Simulation summary

formula  symmetry  case  observed  method  remark  electron band mass [m0]
HgPbBaO2I2  Cm  -  -  HLE17  doubtful  1.09
BaSbH  P1  -  -  AM05  doubtful  0.17
barium bismuth iodide Ba2BiI  R-3m  -  -  DFT-PBEsol  -  0.35
calcium aluminum copper sulfide CaAlCuS3  Cmcm  -  -  DFT-r2SCAN  -  0.62
PF3  Ama2  (100)-plane biaxial strain: -1.5%  -  HSE06+D3  -  1.74
CdF2  Pnma  on the lattice of CaF2  unstrained CdF2 (Fm-3m): electron mass = 0.4 m_e  GLLB-SC  -  0.43
CuGa2PS2  I-4m2  +4.5% uniaxial strain along [001], other dimensions held  -  DFT-r2SCAN  -  0.15
barium zirconium lead oxide BaZrPbO5  C2/c  +1% (100) biaxial strain, out-of-plane dimension fixed  -  DFT-r2SCAN  -  0.41
NbTl2O3F  I4mm  ε_[100] = -0.5%, uniaxial  -  DFT-r2SCAN  doubtful  0.48
S  P21/c  (010)-plane biaxial strain: +1%  -  rev-vdW-DF2  doubtful  1.61
Al3B4N7  R3m  ε_[11-20] = +0.5%, uniaxial  -  DFT-PBEsol  doubtful  0.42
Na5H4F  R-3m  -  -  DFT (LDA)  -  0.49
NaAg2AlF6  Fm-3m  at 4.5 GPa  -  DFT (LDA)  -  0.42
magnesium indium hafnium oxide MgIn2HfO6  R-3  -  -  DFT-PBEsol  -  0.32
C14H4Te12  P21  -  -  rev-vdW-DF2  doubtful  7.53
Zn2Ag3CuSi2S8  P1  ε_[010] = +2%, uniaxial  -  DFT-PBEsol  -  0.20
ordered ZnS0.5Te0.5  I-42d  -  -  DFT-r2SCAN  -  0.14
ordered PbS0.5Te0.5  R3m  (0001)-plane biaxial strain: -0.5%  -  DFT-r2SCAN  -  0.16
ordered Ga0.875Al0.125S  P3m1  (0001)-plane biaxial strain: -1%  -  r2SCAN+D3(BJ)  -  0.70
SrMn2O8  P-3m1  -  -  HSE06+D3(BJ)  -  1.64
rubidium aluminum phosphide RbAlP  C2/m  ε_[010] = -0.8%, uniaxial  -  DFT-r2SCAN  -  0.48
AlIn2TeSe2  Cm  (001)-plane biaxial strain: -3%  -  rev-vdW-DF2  doubtful  0.33
InSbSe3  Cc  -  -  DFT-PBEsol  -  0.53
BeMg4Se5  I-4  -  -  DFT-r2SCAN  -  0.21
rubidium lithium gold hydride Rb2LiAuH6  I4/mmm  ε_[100] = -0.5%, uniaxial  -  TASK  doubtful  1.33
ordered PbS0.75Se0.25  Amm2  -  -  DFT (LDA)  -  0.22
Al7P4Sb3  R3  (11-20)-plane biaxial strain: -3%  -  SG4  -  0.30
hexagonal diamond Si  P63/mmc  under +0.75% shear between [0001] and [1-100]  unstrained Si (phase not stated): electron mass = 0.19 m_e (light electrons (smaller of two masses))  DFT-r2SCAN  doubtful  0.27
C4Cl6Ge2O4Ru  P21/c  at a pressure of 1 GPa  -  r2SCAN+rVV10  doubtful  3.63
C2H18CdN2O12S2  P-1  at a pressure of 0.5 GPa  -  rVV10  -  0.81
gallium bromide GaBr2  C2/m  at a pressure of 1.5 GPa  -  r2SCAN+rVV10  -  0.36
C2Cl3N  Cmc21  at a pressure of 3 GPa  -  DFT (LDA)  -  0.86